a-SiO2 after densification, one HF molecule | PBE0-D3(BJ) on r²SCAN+rVV10 geometries (remark: not checked against measurements; the glass is a bond-switching model; in some cells a lower path may be missing) | median permeation barrier over 5 cells (highest point on the lowest-barrier path through the glass, relative to the free gas) 0.69 eV | diffusion energy barrier ΔE_diff (top of the easiest pathway through the glass, with the lowest-energy site as zero), median value for 5 cells 1.01 eV
porous OSG low-k dielectric (SiCOH) with Si:CH3 = 3:2 (represented by Si27C18O45H54), one HCl molecule, single-cell bottleneck, center-to-nearest-atom distance 3.03 Å in the pristine glass, closest gas–glass approach 2.36 Å between H and H | r²SCAN+rVV10 (remark: not checked against measurements; the glass is a bond-switching model; the gas only turns or shifts at the saddle; the top is approximate, as no saddle converged) | activation energy for permeation, from the gas phase to the top of the easiest path through the glass -0.22 eV | bottleneck energy of the easiest diffusion path through the glass, relative to the most stable site 0.20 eV | zero-point energy correction to the permeation barrier 0.02 eV